DFT results

DD-r2SCANH with spin-orbit coupling run on tetragonal MgCdTe2 in P-4m2 finished: excess of the least direct gap over the band gap by DD-r2SCANH = 0.00 eV
DD-r2SCANH with spin-orbit coupling run on SrSnO2 in Pmmn finished: excess of the least direct gap over the band gap by DD-r2SCANH = 0.10 eV
DD-r2SCANH with spin-orbit coupling run on monoclinic silver carbonate in P21/m finished: excess of the least direct gap over the band gap by DD-r2SCANH = 0.79 eV
DD-r2SCANH with spin-orbit coupling run on orthorhombic TlSrVO4 in P212121 finished: excess of the least direct gap over the band gap by DD-r2SCANH = 0.14 eV
DD-r2SCANH with spin-orbit coupling run on tetragonal Ga2TeSe2 in I41md finished: excess of the least direct gap over the band gap by DD-r2SCANH = 0.11 eV
DD-r2SCANH with spin-orbit coupling run on tetragonal Ag2AlBS4 in I-4 finished: excess of the least direct gap over the band gap by DD-r2SCANH = 0.18 eV
DD-r2SCANH with spin-orbit coupling run on hexagonal BaSnSi3O9 in P-6c2 finished: excess of the least direct gap over the band gap by DD-r2SCANH = 0.23 eV
DD-r2SCANH with spin-orbit coupling run on cubic perovskite KPaO3 finished: excess of the least direct gap over the band gap by DD-r2SCANH = 0.53 eV